CrB-type YGe [No. 63], (100)-oriented surface, 10.6 Å film | r2SCAN | nearest-neighbor distance averaged over all atoms 2.791 Å | geometric slab thickness excluding atomic radii 8.609 Å | closest atom–atom distance 2.531 Å
lithium magnesium cobalt fluoride Li2MgCoF6 [No. 146], Na_Li center (6-fold site), 1 in 8 | r²SCAN+rVV10 | substitutional energy 0.6 eV
barium palladium aluminum silicide BaPdAlSi2 [No. 119], (100)-oriented surface, 8.6 Å film | PBEsol | surface formation energy 1.0 J m⁻²
cadmium mercury zinc sulfide Cd3HgZn3S7 [No. 160], Cd_Zn^{0} center (site 3 of 3), 42-atom cell, from the pure elements | PBEsol | formation enthalpy 0.2 eV